DFT results

crystal	system	theory	remark	activation barrier from the adsorbed reactant [eV]
surface reaction WOCl_ads → WCl_ads + O_ads on single-crystal W(110)	-	rev-vdW-DF2	this method missed its lab check	1.02
SiCH3* → CH3* + Si* step on the Si-terminated Mo3Si(110) slab	-	rev-vdW-DF2	this method missed its lab check	1.04
the reaction Al(acac)(CH3)* → Al(acac)* + CH3* on Rh(111)	acac: acetylacetonate	RPBE//rev-vdW-DF2	-	0.70
elementary step BH* → B* + H* on F/Ir(211) (F precoverage 14.6 nm⁻²)	A = 1.09 nm²	RPBE//rev-vdW-DF2	the layer rearranges into a higher form than its reference, and a lower one may exist; the layer has a lower arrangement that the search missed; the layer rearranges into a lower form than its reference; the top lies below the separated reactants or products	0.07
the reaction CH2NH2* → CH2* + NH2* on Al/Sc-terminated Al3Sc(111)	-	optB88-vdW//rev-vdW-DF2	the same calculation in rev-vdW-DF2 missed its lab check	1.11
H transfer from adsorbed SiH3OC(CH3)(CHC(CH3)(O)) to the Si-terminated (011) surface of MnP-type RhSi (lattice constants b < a < c) to form SiH2OC(CH3)(CHC(CH3)(O))* and H*	-	RPBE//rev-vdW-DF2	a lower, chelated state may have been missed; the saddle is mainly another motion than the bond's breaking	0.03
the reaction Ti(NH2)F4* → TiF4* + NH2* on N/Ti-terminated TiN(100)	-	r2SCAN+rVV10//rev-vdW-DF2	the same calculation in rev-vdW-DF2 missed its lab check	1.36
MoO(C6H6)* → Mo(C6H6)* + O* on Mo(110) precovered with 10.7 O/nm²	A = 1.12 nm²	optB88-vdW//rev-vdW-DF2	the same calculation in rev-vdW-DF2 missed its lab check on clean surfaces' barriers; the layer rearranges into a higher form than its reference, and a lower one may exist; the layer has a lower arrangement that the search missed; the barrier may be far too high, as the path may not begin at the reactant's lowest pose; only an estimate, as no saddle converged	1.60